compound; space group; system; method; remark; result
Al2Cu; I4/mcm; interstitial fluorine atom, energetically preferred site, F with 2 neighboring Al; r2SCAN; -; "shortest fluorine-aluminum distance 1.77 Å; F offset from the nearest ideal Al position 1.35 Å"
AlIr; Pm-3m; interstitial fluorine atom, lowest-energy site, F coordinated by 2 Al and 2 Ir; r2SCAN; the real crystal is probably full of vacancies, unlike this ideal one; "shortest fluorine-aluminum distance 1.78 Å; shortest fluorine-iridium distance 2.23 Å; F offset from the nearest ideal Al position 1.55 Å"
Al; Fm-3m; interstitial fluorine diffusion, F in 2-fold Al coordination at the rate-determining saddle point for three-dimensional diffusion; r2SCAN; -; "shortest fluorine-aluminum distance 1.80 Å; F offset from the nearest ideal Al position 1.41 Å; F jump distance 1.99 Å"
interstitial F at the Σ5 (310)[001] symmetric tilt grain boundary in CsCl-type RuAl; -; 3.55 solute atoms per nm²; r2SCAN; -; "shortest fluorine-aluminum distance 1.75 Å; expansion normal to the boundary relative to the clean boundary 0.43 Å"